Simulation summary

| formula | space group | system | method | strain perpendicular to the (0001) plane [%] |
|---|---|---|---|---|
| VAlO3 | R-3 | -3% biaxial strain in the (0001) plane | PBEsol | 2.434 |
| trigonal BaSr2Ti3O9 | P-3m1 | (0001) in-plane biaxial strain of +1% | r2SCAN | -0.563 |
| WC-type tantalum arsenide | - | (0001) in-plane biaxial strain of -3% | PBE | 2.515 |
| rhombohedral bismuth ferrite | - | (0001) in-plane biaxial strain of +2.25% | r2SCAN | -1.307 |
| hexagonal Pt3Zn3Sn2 | P-6m2 | (0001) in-plane biaxial strain of +3% | PBEsol | -2.821 |
| A-type lanthana | - | (0001) in-plane biaxial strain of -2% | PBEsol | 2.566 |
| rhombohedral ordered CoGe0.25Si0.75 | R3 | (0001) in-plane biaxial strain of +0.5% | r2SCAN | -0.371 |
| trigonal MgCdZn2S4 | P3m1 | (0001) in-plane biaxial strain of +0.75% | r2SCAN | -0.543 |
| trigonal ordered Sc0.5Al0.5N | P3m1 | (0001) in-plane biaxial strain of +1.5% | PBE | -2.078 |
| CuPt-ordered GaAlAs2 | R3m | +3.6% biaxial strain in the (0001) plane | PBE | -1.517 |
| rhombohedral Hf2ZrNb2N5 | R-3m | (0001) in-plane biaxial strain of +2% | PBE | -2.222 |
| rhombohedral ordered Ge0.1Si0.9 | R3m | (0001) in-plane biaxial strain of +1.5% | LDA | -0.646 |